Simulation summary

one-shot HSE06 on r²SCAN+rVV10 orbitals and geometries gives a free-standing (001) film of 6 cation layers cut from polar orthorhombic (Pca21) Hf0.5Zr0.5O2 (polar axis c, Hf and Zr in alternate planes, with 2 × (F⁻ added on the positive face and O replaced by F on the negative face) per 26 Å² cell, faces named by its polarization as cut) (remark: not checked against measurements; the film left that phase as it relaxed, and what it became depends on the search; rough, as the bare film leaves this phase) an energy change from the bare film (per pair of charges put on the faces, taking up HF and giving off H2O, negative if favorable) of -2.826 eV. LAK on r²SCAN geometries predicts that an O atom (bonded to 4 In; 3.65 Å from the defect) at an O vacancy (charge +2; the missing O was bonded to 3 In; nearest metals In at 2.1 Å, In at 2.1 Å, In at 2.3 Å, In at 3.5 Å and In at 3.6 Å) in amorphous In₂O₃ (a-In₂O₃) (remark: such values missed their lab check; a learned potential made the glass; includes a lasting rearrangement of the glass) has a quadrupole coupling C_Q of ¹⁷O of -1.94 MHz. B2GP-PLYP-D3(BJ)//ωB97X-D3(BJ) predicts that gaseous S(OH) (name: hydroxosulfur) (remark: not checked against measurements) has a vertical ionization energy of 9.55 eV, an adiabatic ionization energy of 9.35 eV, a vertical electron affinity of 1.26 eV, an adiabatic electron affinity of 1.52 eV and an anion vertical detachment energy of 1.70 eV. DD-PBE0 on r²SCAN geometries predicts that an excess K atom dissolved in methylated organosilicate (SiCOH), one –CH3 per Si (+1 charge state, Fermi level at the middle of the gap, averaged over supercells using the most stable site in each) (remark: not checked against measurements; the glass is a bond-switching model) has a solution energy (against a free K atom) of -2.57 eV. rev-vdW-DF2 predicts that the elementary step CH₂CHC* + O* → CH₂CC* + OH* on Ir(211) has a C-H distance in the transition state (breaking bond) of 1.51 Å, a H-O distance in the transition state (forming bond) of 1.25 Å, a magnitude of the transition state's imaginary frequency (rigid slab) of 1819 cm-1, a net Bader charge on the adsorbate in the transition state of -1.04 e and a zero-point correction to the forward barrier of -0.17 eV. RPBE on r²SCAN+rVV10 geometries gives a short-circuited W(110)/Hf₀.₅Zr₀.₅O₂(001)/W(110) capacitor with a polar Pca2_1 film (bcc tungsten constrained to the film's in-plane cell, ordered alloy 8 cationic layers thick held at +1% biaxial strain, one domain, sharp interfaces, polarization defined against the cubic fluorite parent) (remark: the same calculation in HSE06 missed its lab check) an electron barrier (interface that the polarization points away from) of 1.41 eV, an electron barrier (interface that the polarization points toward) of 1.69 eV, a hole barrier (interface that the polarization points away from) of 2.73 eV and a hole barrier (interface that the polarization points toward) of 2.45 eV. r²SCAN+rVV10//rev-vdW-DF2 gives a Cp overlayer on the (111) face of rhodium (surface cell area 1.01 nm²) (remark: not checked against measurements; the slab's lower magnetic state isn't used) a mean formation energy per adsorbate (1.0 per nm², against CH4(g) and H2(g)) of 4.02 eV, a mean formation energy per adsorbate (2.0 per nm², against CH4(g) and H2(g)) of 4.13 eV, a mean formation energy per adsorbate (3.0 per nm², against CH4(g) and H2(g)) of 4.30 eV and a mean formation energy per adsorbate (4.0 per nm², against CH4(g) and H2(g)) of 4.70 eV. r²SCAN on HSE06 geometries gives the v(Si)-As(Si) complex in α-quartz silicon dioxide (charge 0, spin 1/2, about C1 symmetry, nucleus: O with 2 Si at 1.67 Å, part of the defect, 2.88 Å from the atom with the most spin) (remark: in a test radical the isotropic part was over 25% off the all-electron value) an isotropic ¹⁷O hyperfine coupling a of 0.88 MHz and an axial ¹⁷O hyperfine coupling b (A∥ = a + 2b) of -0.31 MHz. r2SCAN meta-GGA gives the Zn-decorated (101̄3)[12̄10] symmetric tilt grain boundary in hcp Ru (boundary loaded with 1.5 solute atoms per nm²) (remark: this method missed its lab check) a segregation energy from its most stable site in bulk Ru (negative if bound) (most stable site) of -0.65 eV. HSE06 + Boltzmann transport with a constant relaxation time gives lutetium dodecaboride in Fm3̄m, No. 225 (at the r2SCAN equilibrium geometry) (remark: the same calculation in r2SCAN missed its lab check on Hall coefficients for a constant mean free path) an ordinary weak-field Hall coefficient at 295 K (negative if electron-like) of -4.47 ×10⁻¹⁰ m³/C. ωB97M-V//ωB97X-D3(BJ) gives the gas-phase dissociative ionization e⁻ + SnMeEt → SnMe⁺ + C2H5 + 2 e⁻ (remark: not checked against measurements) a thermochemical threshold energy at 0 K of 8.88 eV. B2GP-PLYP-D3(BJ)//ωB97X-D3(BJ) gives PtCl₃⁻ formation by electron attachment to gas-phase PtCl₄ with loss of a neutral chlorine atom (remark: not checked against measurements) a thermochemical threshold energy at 0 K of -2.20 eV. harmonic transition-state theory on optB88-vdW//rev-vdW-DF2 predicts that cleavage of fluorine from surface-bound SiFI₂, with SiI₂ and F both staying adsorbed, on NiSi₂(111) terminated by silicon (remark: the same calculation in rev-vdW-DF2 missed its lab check on barriers; a reactant or product has no intact minimum) has a log10 of the forward rate constant in s⁻¹ (200 °C) of 1.9, a log10 of the forward rate constant in s⁻¹ (300 °C) of 3.8 and a log10 of the forward rate constant in s⁻¹ (400 °C) of 5.1. r²SCAN+rVV10//rev-vdW-DF2 gives the (10-11) surface of WAl5 in P6322 (outer planes as cut: Al/Al/Al/Al at depths of 0.0/0.3/0.6/1.0 Å, number 3 by rising energy of 3 such terminations, which differ deeper down) (remark: not checked against measurements) a work function of 4.30 eV. r2SCAN meta-GGA gives defect complex of an oxygen vacancy and an added hydrogen atom near the a-SiO₂/a-InGaZnO₄ heterointerface (model 2) (0.5 Å from interface 2 on the amorphous InGaZnO₄ side) (remark: one site in one model; the defect moves or rebonds away from this site; a lower structure may be missing; not checked against measurements) a binding energy (positive if bound) relative to a free H atom (Fermi level at the CBM of amorphous InGaZnO4) of 2.32 eV. r2SCAN meta-GGA gives Be(Al) in α-aluminium oxide (charge -1, atom: O with 1 Be at 1.63 Å and 3 Al at 1.85 to 1.97 Å, 1.6 Å from the defect) a Bader charge of O (ground state) of -1.69 e and a change in the Bader charge of O (from the perfect crystal) of -0.02 e.